DFT results

Compound & Space group & Method & Zn-site bond length averaged over the 5 nearest neighbours [Å] \\
\hline
ZnAlSiN$_3$ & No. 4 & DFT-HSE06 & 2.238 \\